Simulation summary

La2ScGaO6 (Fm-3m) by PBEsol → effective mass of electrons 0.60 m_0